r²SCAN run on HfAgZn(100) (#129), 7.8 Å thick finished: workfunction = 3.8 eV
r²SCAN run on Hf4IrAs(101) (#124), 8.4 Å thick (remark: doubtful: the differences between the cells may be largely numerical noise or rounding) finished: workfunction = 3.8 eV